Computed values

dissociative electron attachment to gas-phase ReCl2 yielding Cl⁻ and ReCl | B2GP-PLYP-D3(BJ)//ωB97X-D3(BJ) (remark: not checked against measurements; a ground state's spin is unsure) | thermochemical reaction threshold ΔE(0 K) 0.89 eV
the gas-phase dissociative ionization e⁻ + Ir(OH) → Ir⁺ + OH + 2 e⁻ | r2SCAN-D4//ωB97X-D3(BJ) (remark: not checked against measurements; a ground state's spin is unsure) | thermochemical reaction threshold ΔE(0 K) 12.34 eV
dissociative electron attachment to gas-phase SiH2Cl yielding H⁻ and SiHCl | PBE0-D3(BJ)//ωB97X-D3(BJ) (remark: not checked against measurements) | thermochemical reaction threshold ΔE(0 K) 2.00 eV
the gas-phase dissociative electron attachment e⁻ + BF(OH) → BF + OH⁻ | ωB97M-V//ωB97X-D3(BJ) (remark: not checked against measurements) | thermochemical reaction threshold ΔE(0 K) 2.20 eV
the gas-phase ion-pair formation e⁻ + Sn(hmds)2 → Sn(hmds)⁺ + hmds⁻ + e⁻, hmds: bis(trimethylsilyl)amido | r2SCAN-D4//ωB97X-D3(BJ) (remark: not checked against measurements) | thermochemical reaction threshold ΔE(0 K) 6.42 eV
gas-phase ion-pair formation e⁻ + Mg(allyl)2 → Mg(allyl)⁺ + allyl⁻ + e⁻ | ωB97M-V//ωB97X-D3(BJ) (remark: not checked against measurements) | thermochemical reaction threshold ΔE(0 K) 8.33 eV
dissociative electron ionisation of an isolated PO2I molecule giving neutral PO2, I⁺ and 2 outgoing electrons | CCSD(T)//ωB97X-D3(BJ) (remark: not checked against measurements) | thermochemical reaction threshold ΔE(0 K) 12.40 eV
gas-phase dissociative electron attachment e⁻ + BH2(OMe) → BH(OMe) + H⁻ | r2SCAN-D4//ωB97X-D3(BJ) (remark: not checked against measurements) | thermochemical reaction threshold ΔE(0 K) 3.54 eV